DFT results

- two-atom system of uncharged V and Sb in free space, lowest state found, classical two-body scattering using the repulsive portion of V(R), COM collision energy: scalar-relativistic LDA (remark: not checked against measurements) diffusion cross section at 100 eV 4.55 Å², diffusion cross section at 300 eV 2.79 Å², diffusion cross section at 1000 eV 1.44 Å², diffusion cross section at 3000 eV 0.752 Å²
- an isolated pair of neutral Na and Zn atoms, lowest electronic state found, classical scattering by the repulsive part of the potential, by centre-of-mass energy: scalar-relativistic CCSD(T) (remark: not checked against measurements) diffusion cross section at 100 eV 2.79 Å², diffusion cross section at 300 eV 1.64 Å², diffusion cross section at 1000 eV 0.775 Å², diffusion cross section at 3000 eV 0.354 Å²